Calculated properties

DFT (PBEsol) gives HfZrTi2O8 (Pm) an average bond length from Hf to its 7 closest atoms of 2.126 Å and an average bond length from Zr to its 7 closest atoms of 2.140 Å.

DFT (PBEsol) predicts that Hf2ZrTiO8 (Pm) has an average bond length from Hf to its 7 closest atoms of 2.138 Å.

DFT (PBE) predicts that HfWO4 (Pc) has an average bond length from Hf to its 7 closest atoms of 2.152 Å and an average bond length from W to its 7 closest atoms of 2.093 Å.

DFT (r2SCAN) gives HfVO4 (Pc) an average bond length from Hf to its 7 closest atoms of 2.126 Å.